Within r2SCAN meta-GGA, the Frank partial of interstitial type in GaSb (F-43m) (Burgers vector 1/3⟨111⟩, line along ⟨110⟩, fault plane (111), lowest core structure found, dipole array with cores 22 Å apart) (remark: not checked against measurements; the cell has little or no gap, so it may not be converged) is found to have a core energy (core radius b, mean of the Ga and Sb cores) of 0.632 eV/Å and a line energy (core, elastic and stacking fault parts, mean of the Ga and Sb cores) of 0.836 eV/Å.

The Ti_Al defect in tetragonal titanium trialuminide (I4/mmm) (D0_22 phase, 2-fold Wyckoff position with site symmetry 4/mmm) was studied in r2SCAN meta-GGA, where its relaxation volume (108-site supercell) equals 2.6 Å³, its Bader charge of the antisite Ti atom equals 0.70 e and its magnetic moment of the antisite Ti atom equals 0.56 μB.

a free-standing (101) film of 8 cation layers cut from polar orthorhombic (Pca21) HfO2 (polar axis c, at +3% biaxial strain, bare) was studied in r2SCAN+rVV10 (remark: not checked against measurements), where its energy of the equally strained crystal that it was cut from relative to the bulk monoclinic (P21/c) phase without strain equals 114.6 meV per cation.

Within GGA-PBEsol, polar orthorhombic (Pca21) ZrO2 with Mg on 3.12% of the cation sites and compensating vacancies on 1.56% of the O sites ((111) film at 0% biaxial strain, one quasi-random Zr31MgO63 cell, uniform polarization reversal with the polar and spacer layers swapping roles) (remark: the same calculation in r2SCAN+rVV10 missed its lab check; real films switch at far lower fields) is found to have an intrinsic coercive field from the path's steepest slope (forward) of 8.9 MV/cm and an intrinsic coercive field from the path's steepest slope (backward) of 6.9 MV/cm.

Within HSE06 hybrid DFT, orthorhombic B4VY (Pbam) (r²SCAN geometry, c < a < b setting) is found to have a ballistic conductance per area (across the (001) plane) of 0.197 ×10¹⁵ S/m², a ballistic conductance per area (across the (100) plane) of 0.114 ×10¹⁵ S/m², a ballistic conductance per area (across the (010) plane) of 0.135 ×10¹⁵ S/m², a ballistic conductance per area (across the (110) plane) of 0.120 ×10¹⁵ S/m², a ballistic conductance per area (across the (101) plane) of 0.182 ×10¹⁵ S/m² and a ballistic conductance per area (across the (011) plane) of 0.193 ×10¹⁵ S/m².

the TS2 structure on the Ga–P cleavage pathway of Ga(OH)2(H2O)-PH2 (a molecular model of GaP) reacting with HBr in water (3 further explicit waters, etchant at 1 mol/L, its parts already together, a path on which the metal first binds the new group; at this point: 3 H transfers) was studied in B3LYP-D4/C-PCM, where its Ga-P distance (bond to the leaving group) equals 2.370 Å and its magnitude of the imaginary frequency equals 1113 cm-1.

Within B3LYP-D4/C-PCM with no outer waters, the aqueous [B(C3H3O4)(OH)2(H2O)] complex (tetrahedral, singlet, ligand bound by 1 carboxyl O, protonated at carboxyl O; ligand, in any protonation state: malonate) is found to have a highest harmonic wavenumber of 3824 cm-1.

Adsorbed atomic C on the (0001) surface of Ru (P63/mmc) (unreconstructed, with the B step (close-packed, with a triangular microfacet), on the vicinal (01-19) surface with terraces 10.5 Å wide on average, between A and B steps in turn, one C per 8.1 Å of step, with C at the step, in an hcp hollow, bonded to 2 Ru of the terrace and 1 Ru of the step's foot) was studied in GGA-PBEsol (remark: not checked against measurements), where its energy relative to its best terrace site equals 0.29 eV.

the CN/ZrSi2(021) adlayer (Si-terminated substrate, axes c < a < b) (0.92 nm² of surface per periodic cell) was studied in rev-vdW-DF2 (remark: not checked against measurements), where its mean formation energy per adsorbate (1.1 per nm², against CH4(g), NH3(g) and H2(g)) equals 1.86 eV and its mean formation energy per adsorbate (3.3 per nm², against CH4(g), NH3(g) and H2(g)) equals 1.89 eV.

Within RPBE//rev-vdW-DF2, SiCl* + * → Cl* + Si* on Mo(110), with * a surface site (remark: not checked against measurements) is found to have a reaction energy (each species adsorbed separately) of -0.49 eV.

Pt(PF3)4* decomposition to Pt(PF3)3* + PF3* on an Si-terminated PtSi(011) slab with axes labelled so that b < a < c was studied in RPBE//rev-vdW-DF2 (remark: DFT didn't follow the whole path; the reactant is unbound in this method, so this means little), where its activation barrier from the adsorbed reactant equals 1.14 eV.

one W atom on free-standing graphene with a single C vacancy, at 2% biaxial tension (where it lands, in a periodic sheet of 71 atoms) was studied in r2SCAN+rVV10, where its work function (on the atom's side) equals 3.81 eV.